DFT results

Within DFT (PBEsol), rhombohedral NaNbO3 (space group R3m, no. 160) is found to have a lowest optical phonon at the zone centre (negative if imaginary) of 86.92 cm⁻¹.

Within r²SCAN+rVV10, trigonal Se (space group P3121, no. 152) (+1.5% isotropic strain within the (0001) plane) is found to have a lowest optical phonon at the zone centre (negative if imaginary) of 104.5 cm⁻¹.

Within DFT (PBE), hexagonal C2WZr (space group P-6m2, no. 187) is found to have a lowest optical phonon at the zone centre (negative if imaginary) of 160.1 cm⁻¹.

Within PET-OMat-S (machine-learned potential), CrMnPSb (space group P3m1) is found to have a lowest optical phonon at the zone centre (negative if imaginary) of 153.6 cm⁻¹.

Within PET-OMAD-S+D3(BJ) (machine-learned potential), trigonal CdTe2Zn (space group P3m1, no. 156) is found to have a lowest optical phonon at the zone centre (negative if imaginary) of 31.06 cm⁻¹.

Within PBE+D3(BJ), NbPtSe4 (space group P2/m) is found to have a lowest optical phonon at the zone centre (negative if imaginary) of -127.1 cm⁻¹.

HfZr2SnO8 (space group Pmm2) was studied in MACE-MPA-0 (machine-learned potential), where its lowest optical phonon at the zone centre (negative if imaginary) equals -87.41 cm⁻¹.

orthorhombic AlAs6B5 (space group Amm2, no. 38) was studied in GFN1-xTB (tight binding), where its lowest optical phonon at the zone centre (negative if imaginary) equals -268.9 cm⁻¹.

rhombohedral Au2I3 (space group R-3c, no. 167) was studied in PET-MAD-S 1.6 (machine-learned potential), where its lowest optical phonon at the zone centre (negative if imaginary) equals -62.86 cm⁻¹.

A sheet of SnO was studied in DFT (PBE) (remark: doubtful: the differences between the cells may be largely numerical noise or rounding), where its lowest optical phonon at the zone centre (negative if imaginary) equals 87.05 cm⁻¹.

rhombohedral BaNbO6Sc2 (space group R32, no. 155) was studied in SevenNet-l3i5 (machine-learned potential), where its lowest optical phonon at the zone centre (negative if imaginary) equals -220.2 cm⁻¹.

K2CuSbCl6 (space group Fm-3m) was studied in SevenNet-l3i5 (machine-learned potential), where its lowest optical phonon at the zone centre (negative if imaginary) equals -54.01 cm⁻¹.

orthorhombic Al2Ti (space group Cmmm, no. 65) (uniaxial strain ∥ [100]: +2.4%, transverse dimensions constant) was studied in DFT (PBE), where its lowest optical phonon at the zone centre (negative if imaginary) equals 197.5 cm⁻¹.

Within DFT (PBEsol), tetragonal HfO8Zr3 (space group P-4m2, no. 115) is found to have a lowest optical phonon at the zone centre (negative if imaginary) of 45.08 cm⁻¹ and a mean electronic relative permittivity of 5.479.

InGaN2 (space group Pmc21) (+0.75% uniaxial strain along [010]) was studied in DFT (PBEsol), where its lowest optical phonon at the zone centre (negative if imaginary) equals 87.42 cm⁻¹.

monoclinic BaS2Sn (space group P21/c, no. 14) (uniaxial strain ∥ [010]: +2%, transverse dimensions constant) was studied in DFT (PBEsol), where its lowest optical phonon at the zone centre (negative if imaginary) equals 20.63 cm⁻¹, its mean electronic relative permittivity equals 7.612 and its long-wavelength refractive index (mean over directions) equals 2.759.

InTe (space group Fm-3m) (-2% uniaxial strain along [001]) was studied in PBE+D3(BJ), where its lowest optical phonon at the zone centre (negative if imaginary) equals 80.84 cm⁻¹.

Within PET-OMAD-S+D3(BJ) (machine-learned potential), hexagonal AsBGaN (space group P-6m2, no. 187) (uniaxial [11-20] strain of +1%) is found to have a lowest optical phonon at the zone centre (negative if imaginary) of 37.29 cm⁻¹.

Within SevenNet-l3i5 (machine-learned potential), rhombohedral N3NbTa2 (space group R32, no. 155) is found to have a lowest optical phonon at the zone centre (negative if imaginary) of 152.4 cm⁻¹.

Within PET-OMAD-S (machine-learned potential), hcp Hf (-1.5% isotropic strain within the (10-10) plane) is found to have a lowest optical phonon at the zone centre (negative if imaginary) of 57.50 cm⁻¹.

MgHgSe2 (space group R3m) (-1.6% biaxial strain in the (0001) plane) was studied in MACE-MPA-0 (machine-learned potential), where its lowest optical phonon at the zone centre (negative if imaginary) equals 35.11 cm⁻¹.

Within DFT (PBEsol), xenotime O4PY (shear strain of +6.75% between the [100] and [001] directions) is found to have a lowest optical phonon at the zone centre (negative if imaginary) of 108.3 cm⁻¹.

Within DFT-LDA, a sheet of Ga2TeSe is found to have a lowest optical phonon at the zone centre (negative if imaginary) of 49.44 cm⁻¹.

paraelectric CsH2O4P (uniaxial [001] strain of -3%) was studied in DFT (PBEsol), where its lowest optical phonon at the zone centre (negative if imaginary) equals -405.4 cm⁻¹, its mean electronic relative permittivity equals 2.468 and its long-wavelength refractive index (mean over directions) equals 1.571. Experimentally, unstrained CsH2O4P (P21/m) has a refractive index of 1.524 (at 589 nm, greatest principal value, optical microscopy).